First-principles data

tetragonal Y$_2$InGa (No. 123) by GGA-PBEsol => calculated E$_g$ 0.0 eV